DFT results

| formula | case | functional | remark | result |
|---|---|---|---|---|
| As on Si's site near the interface of SiO2 on Si(001) (model 3) | 1.6 Å into the amorphous SiO2 from interface 2, at a site bonded to 4 O | TASK | one site in one model; not converged with the cell's size; the same calculation in HSE06 missed its lab check | transition level above valence band of Si (+1/0) 0.25 eV |
| O vacancy near the interface of ZrO2/SiO2 on the (001) surface of Si | 2.8 Å into amorphous ZrO2 from interface 3 (the second SiO2/ZrO2 interface), site bonded to 4 Zr | HISS | one site in one model; a metastable level in HSE06; the same calculation in HSE06 missed its lab check | transition level above valence band of Si (+1/0) 0.54 eV |
| Si2N2O on Si(001) | Si dangling bond (backed by three Si, a centre of the Pb family) with N in place of the Si near the interface, 0.9 Å into the Si from interface 1 | HISS | one site in one model; one charge is only metastable; a nearby site is lower; a lower state of another sort isn't counted; the same calculation in HSE06 missed its lab check | transition level above valence band of Si (+1/0) -0.13 eV |
| near-interface V_O–H complex for Hf0.5Zr0.5O2/SiO2 on Si(001) | interface 2 (first one between SiO2 and Hf0.5Zr0.5O2), 0.1 Å into a-Hf0.5Zr0.5O2 | TASK | one site in one model; the passivant doesn't stay bonded at the defect; includes a wider rearrangement of the stack; its depth differs with its charge; the same calculation in HSE06 missed its lab check | transition level above valence band of Si (+3/+1) 0.98 eV |
| C_Si–H complex near the Si(001)/HfO2 interface | interface 1 (HfO2 on the upper Si(001) face), 3.2 Å into the Si | TASK | one site in one model; a metastable level in HSE06; the same calculation in HSE06 missed its lab check | transition level above valence band of Si (0/-1) 0.53 eV |
| nitrogen vacancy with added hydrogen near the interface between Si3N4 and (001) silicon | at a depth of 3.7 Å in amorphous Si3N4 from interface 1 | HSE06 | one site in one model; one charge is only metastable; the passivant doesn't stay bonded at the defect; its depth differs with its charge; this method missed its lab check | transition level above valence band of Si (+2/0) -0.03 eV |
| vacant O site near the junction of Al2O3 with the (001) surface of Si | depth 0.5 Å in the amorphous Al2O3 from interface 2, the bottom (001) face of Si against Al2O3, site with 1 Al + 1 Si neighbours | r2SCAN | one site in one model; a metastable level in HSE06; includes a wider rearrangement of the stack; not converged with the cell's size; a lower structure may be missing; the same calculation in HSE06 missed its lab check | transition level above valence band of Si (+2/+1) 0.19 eV |